cubic ScCoGa3 (Pm-3m) by DFT-r2SCAN → absorption of a small sphere in water (400 to 700 nm) 11 μm²/μm³, absorption of a small sphere in water (700 to 1350 nm) 4.4 μm²/μm³